Calculated properties

InGaZnO4 in the amorphous phase, In atom (bonded to 5 O and 1 H; to 6 O without the defect; 2.14 Å from the defect) at an O vacancy holding two H (charge +2; as one H on metal and a hydroxyl; the missing O was bonded to 2 In and 1 Ga; nearest metals Ga at 1.8 Å, In at 2.1 Å, In at 3.0 Å, Ga at 3.7 Å and Ga at 3.7 Å) | LAK on r²SCAN geometries (remark: such values missed their lab check, which had only other elements; a learned potential made the glass) | nuclear quadrupole interaction constant C_Q(¹¹⁵In) -302 MHz